{"compound": "adsorbate-free Ir (111) facet", "system": "surface Ir atom (bonded to 9 Ir, and to Se of the adsorbate; 0.1 Å above the adsorbate-free surface's top heavy atom; one of 2 alike) beside reacted H2Se (split into Se (on Ir) and 2 × H (on Ir)), coverage 0.98 × 10¹⁴ cm⁻²", "method": "r2SCAN on r2SCAN+rVV10 geometries", "remark": "other products may be lower", "atoms-in-molecules (AIM) charge on Ir in the ground state [e]": -0.04, "QTAIM charge of Ir in the presence of the core hole, including the hole's charge [e]": -0.19}